Within r2SCAN+rVV10, thallium plutonium chloride (Tl₂Pu₂Cl₇) (Cmmm) is found to have an absolute local spin moment on Pu including SOC of 4.96 Bohr magnetons and a net spin magnetic moment including spin–orbit interaction of 10.72 μB per formula unit.